First-principles data

formula, system, functional, remark, result
amorphous InGaZnO4 with 6.9 OH per nm², "Si atom (bonded to 4 F, and to O of the surface) of intact adsorbed SiF4, coverage 0.86 per nm²", r2SCAN ΔSCF on r2SCAN+rVV10 geometries, "its lab check passed, but had no case like this; one small patch, and a learned potential made the glass; the surface is metastable, as it has a lower form; a bond of the surface opens", BE(Si 2p3/2) relative to E_vac of the surface prior to adsorption (single-line experimental calibration) 108.62 eV
the reaction Ni(EtCp)* → Ni(cyclo[C(CHCH3)CHCHCHCH])* + H* on Ni/Si-terminated NiSi(111), -, harmonic transition-state theory on rev-vdW-DF2, "this method missed its lab check on barriers; the barrier may be too low, as DFT didn't follow the whole path", "decadic logarithm of the forward rate coefficient in s⁻¹ at 200 °C 6.5; decadic logarithm of the forward rate coefficient in s⁻¹ at 300 °C 7.6; decadic logarithm of the forward rate coefficient in s⁻¹ at 400 °C 8.4; log10 kb (s⁻¹ per site, unit coverages) at 300 °C 1.9"